1. NbNi2Se3 (space group P21/m): r²SCAN+rVV10 interband part of Im ε(ω) at a photon energy of 3 eV 12, interband part of Im ε(ω) at a photon energy of 5 eV 5.2